[r2SCAN] Mn8MoNb3Sn4 [Pm-3m]: largest atomic moment = 3.51 μB, magnetisation = 0.96 T, size of the spin polarisation at Fermi level = 22 %
[r2SCAN] Co4Be3Ga2 [P4/mmm] (remark: the magnetic order is undecided): largest atomic moment = 0.82 μB, magnetisation = 0.00 T, size of the spin polarisation at Fermi level = 0.00 %
[r²SCAN+U] Cu3O12Ru4Y [Im-3] (remark: the magnetic order is undecided): largest atomic moment = 1.03 μB, magnetisation = 0.45 T, size of the spin polarisation at Fermi level = 100 %, lead of parallel spins over the best other order = -5 meV per magnetic atom
[r2SCAN] Mg2N3Nb [P42/mmc] (remark: the magnetic order is undecided): largest atomic moment = 0.27 μB, magnetisation = 0.06 T, size of the spin polarisation at Fermi level = 1 %, lead of parallel spins over the best other order = 0.0 meV per magnetic atom
[r2SCAN] CrGa2Ni2 [P2/m] (remark: the magnetic order is undecided): largest atomic moment = 2.46 μB, magnetisation = 0.06 T, size of the spin polarisation at Fermi level = 2 %
[r²SCAN+rVV10] IrP2O5 [Cmcm]: largest atomic moment = 0.35 μB, magnetisation = 0.00 T, lead of parallel spins over the best other order = -18 meV per magnetic atom
[r²SCAN+U] FeO10TaY4 [Pmc21]: largest atomic moment = 3.48 μB, magnetisation = 0.00 T, size of the spin polarisation at Fermi level = 0.00 %, lead of parallel spins over the best other order = -97 meV per magnetic atom
[r²SCAN+U] NiO3Tc [R3c]: largest atomic moment = 1.65 μB, magnetisation = 0.00 T, lead of parallel spins over the best other order = -116.2 meV per magnetic atom
[r2SCAN] Co3Ge2Sc3Sn [P-62m]: largest atomic moment = 1.54 μB, magnetisation = 0.00 T, size of the spin polarisation at Fermi level = 0.00 %, lead of parallel spins over the best other order = -9 meV per magnetic atom
[r2SCAN] Co2NiPd [P4/mmm]: largest atomic moment = 2.10 μB, magnetisation = 1.23 T, size of the spin polarisation at Fermi level = 55 %, lead of parallel spins over the best other order = 125.8 meV per magnetic atom
[r2SCAN] IrLu2O5 [C2/m] (remark: the magnetic order is undecided): largest atomic moment = 0.52 μB, magnetisation = 0.11 T, size of the spin polarisation at Fermi level = 100 %, lead of parallel spins over the best other order = 0.2 meV per magnetic atom
[r2SCAN] Cu2O4Ta [I41/amd]: largest atomic moment = 0.39 μB, magnetisation = 0.13 T, size of the spin polarisation at Fermi level = 100 %, lead of parallel spins over the best other order = 8 meV per magnetic atom